Calculated properties

Calculations on BaAl(BO$_{3}$)F$_{2}$ (space group P$\bar{6}$2c, hexagonal) with Boltzmann equation in r2SCAN yield a r2SCAN coherence fraction κ$_{C}$/(κ$_{P}$ + κ$_{C}$) at 300 K of 7.20 %, a lattice thermal conductivity anisotropy ratio κ$_{max}$/κ$_{min}$ at 300 K (BTE, r2SCAN) of 1.16, a lowest principal lattice thermal conductivity at 300 K from the phonon Boltzmann equation with r2SCAN force constants of 2.74 W/m-K, a mean fractional phonon linewidth ⟨Γ/ω⟩ at T = 300 K from r²SCAN of 2.2 % and a direction-averaged lattice contribution to the thermal conductivity at 300 K from Boltzmann transport theory at the r2SCAN level of 3.02 W/m-K.